C15 ZrMn₂ (Fd3̄m, No. 227) was studied in PBE, where its mass per unit volume equals 7.73 g/cm3, its energy relative to the most stable decomposition products equals -76 meV per atom, its E_coh equals 4.85 eV/atom and its Fermi-level density of states equals 0.87 per eV per atom.
Within r²SCAN, Cs₂AgF₄ (Cmce, No. 64) is found to have a mass per unit volume of 5.02 g/cm3, an energy relative to the most stable decomposition products of -8 meV per atom and an E_coh of 3.43 eV/atom.
NiF₃ (R3̄, No. 148) was studied in r2SCAN+U, where its mass per unit volume equals 4.49 g/cm3 and its energy relative to the most stable decomposition products equals -97 meV per atom.
Within r²SCAN, SrLa₄Ge₃ (P6̄c2, No. 188) is found to have a mass per unit volume of 5.72 g/cm3, an energy relative to the most stable decomposition products of 65 meV per atom, an E_coh of 4.43 eV/atom and a Fermi-level density of states of 0.41 per eV per atom.
Within r²SCAN, K₄NiO₄ (P1̄, No. 2) is found to have a mass per unit volume of 2.83 g/cm3, an energy relative to the most stable decomposition products of 13 meV per atom and an E_coh of 3.46 eV/atom.
Within r²SCAN, Li₂ZrWO₆ (R3, No. 146) is found to have a mass per unit volume of 5.96 g/cm3, an energy relative to the most stable decomposition products of 48 meV per atom and an E_coh of 6.16 eV/atom.
LiTbS₂ (R3̄m, No. 166) was studied in r2SCAN+rVV10, where its mass per unit volume equals 4.71 g/cm3 and its energy relative to the most stable decomposition products equals -40 meV per atom.
Within HSE06, La₃MnPO₃Te (P4/nmm, No. 129) is found to have a mass per unit volume of 6.06 g/cm3.